| formula | space group | system | method | remark | result |
|---|---|---|---|---|---|
| Sn3Si2C3 | Fmm2 | on the lattice of Ge3Si2C3 | r²SCAN+rVV10 | - | DOS within ~0.2 eV of E_F 0.075 states/eV per atom |
| trigonal SnGe2SeTe2 | P3m1 | - | rVV10 | - | incompressibility 34 GPa |
| trigonal ZrVMo | P3m1 | using the ZrNbMo cell parameters | DFT (r2SCAN) | - | avg. NN distance r_NN 2.777 Å; average of the 14 shortest interatomic distances from the V site 3.092 Å |
| RbLiNa2SeS | Imm2 | - | hybrid DFT (HSE06) | without LO-TO splitting | ω_max(Γ) 372 cm-1 |
| B3N2P | I-4m2 | +4.5% uniaxial strain along [100] | GFN1-xTB (tight binding) | - | lowest optical phonon frequency at Γ (imaginary shown as negative) 324.4 cm-1 |
| rhombohedral CsKLiP | R3m | - | DFT (r2SCAN) | - | E_f -0.4 eV per atom |
| orthorhombic MoNi | Pmma | shear strain of +2.25% between the [001] and [100] directions | DFT (PBEsol) | - | DOS within ~0.2 eV of E_F 0.892 states/eV per atom; average Fermi velocity 3.244 10⁵ m/s; strain-induced change in total energy 2.177 meV/atom; τ 2.434 GPa |
| KCu3Se2 | P-3m1 | - | DFT (PBEsol) | doubtful: two programs disagree under PBEsol | lowest optical phonon frequency at Γ (imaginary shown as negative) 45.24 cm-1 |
| Rb2TlInBr4 | P2/m | on the lattice of K2TlInBr4 | DFT (r2SCAN) | - | avg. NN distance r_NN 3.304 Å; average of the 6 shortest interatomic distances from the Rb site 3.354 Å |
| tetragonal CoAg2SnTe4 | I-42m | - | DFT (r2SCAN) | not the ground state | E_f -0.1 eV per atom |
| hexagonal SrNi3Si2 | P6/mmm | - | optB88-vdW | - | E_f -0.5 eV per atom |
| orthorhombic Sc4PAs3 | Cmmm | -1.5% [010] uniaxial strain | DFT (r2SCAN) | - | a 7.709 Å; lattice constant b 10.71 Å; lattice constant c 3.849 Å; ρ 4.551 g/cm^3; avg. NN distance r_NN 2.671 Å; minimum first-shell distance around As 2.678 Å |
| triclinic MgBi4O8 | P-1 | (001)-plane biaxial strain: +2%, cell clamped out of plane | evGW0@r²SCAN | - | calculated lowest direct bandgap 2.346 eV |
| orthorhombic TaMoAs2 | Imm2 | biaxially strained by +1% in the (100) plane | DFT (r2SCAN) | - | electron-phonon coupling constant λ 0.306; average distance an electron travels between collisions at 300 K 7.592 nm |
| coesite (SiO2) | - | biaxially strained by +0.5% in the (010) plane | DFT (r2SCAN) | - | strain-induced change in total energy 0.445 meV/atom; average of the two in-plane principal stresses (tension taken as positive) 1.246 GPa |
| tetragonal ZrVNi2Ge4 | P4mm | - | DFT-LDA | - | calculated bandgap energy 0.0 eV |